{"formula": "trigonal Sn3SeS5", "sg": "P3m1, no. 156", "xc": "SG4", "hole effective mass (harmonic mean over directions) [m0]": 0.513}